Calculated properties

formula	system	method	remark	result
amorphous SiO2 with 4.1 OH per nm²	reaction O-H* + HfCp(OMe)3 → O-Hf(C5H5)(OMe)2* + MeOH (HfCp(OMe)3 = (cyclopentadienyl)trimethoxohafnium) at a full inhibitor layer of bis(dimethylamino)dimethylsilane (bound by SiMe2(NMe2)2 + H* → SiC4H12N* + C2H7N; 2.1 per nm²), less one molecule per cell,, 1.45 nm² cell	optB88-vdW//r2SCAN+rVV10	not checked against measurements; one patch of a glass that a learned potential made; the reference layer relaxed to a lower form; the slab has a lower form	E_TS relative to the separated reactants -0.86 eV; reaction barrier from the adsorbed state 0.29 eV; transition-state destabilization by the inhibitor (positive if raised), inhibited minus uninhibited surface at their respective best sites 0.41 eV; reaction energy from the separated reactants to the adsorbed products -1.16 eV; reaction energy between isolated reactants and isolated products -0.73 eV
amorphous HfO2 with 6.7 OH per nm²	reaction O-[C3H9Si]* + Hf(OtBu)4 → O-Hf(OtBu)3* + [C3H9Si]OtBu (Hf(OtBu)4 = tetrakis(tert-butoxo)hafnium) at a full inhibitor layer of (dimethylamino)trimethylsilane (bound by SiMe3(NMe2) + H* → SiC3H9* + C2H7N; 2.5 per nm²), 1.19 nm² cell	HSE06-D3(BJ)//r2SCAN+rVV10	not checked against measurements; one patch of a glass that a learned potential made	E_TS relative to the separated reactants 1.18 eV; reaction energy from the separated reactants to the adsorbed products -0.38 eV; reaction energy between isolated reactants and isolated products -0.41 eV
W (110), bare	reaction Si2Cl6 → Si2Cl3* + Cl* + Cl* + Cl* (in which further bonds part too), supercell area of 1.13 nm²	RPBE//r2SCAN+rVV10	r2SCAN+rVV10 missed its lab check on barriers	E_TS relative to the separated reactants 0.78 eV
Si0.5Ge0.5(100)-(2×1), with one Cl on each dimer atom	reaction Cl* + Si2H6 → H* + SiH2(SiH3)Cl, 1.22 nm² cell	optB88-vdW//r2SCAN+rVV10	r2SCAN+rVV10 missed its lab check on barriers; a lower path may exist; one random arrangement of the alloy	E_TS relative to the separated reactants 1.02 eV